Formula, Symmetry, System, Theory, Result
LuInTe2, R3m, -, PET-OMAD-S (machine-learned potential), lowest optical phonon at the zone centre (negative if imaginary) 54.41 cm⁻¹
HgSeSn3Te3, No. 38, on the lattice of PbSn3Te3Se, DFT (r2SCAN), mean distance to the nearest neighbour 2.939 Å; mean distance from the Hg site to its 6 nearest neighbours 3.247 Å
La4O, Pm-3m, "-2.4% biaxial strain in the (110) plane, other dimensions held", HISS, "density of states within about 0.2 eV of the Fermi level 0.938 states/eV per atom; energy relative to the unstrained cell 11.84 meV/atom; mean in-plane stress, positive in tension -2.932 GPa"
Ge3Pb4Si, No. 156, -, MS-B86bl, density of states within about 0.2 eV of the Fermi level 0.166 states/eV per atom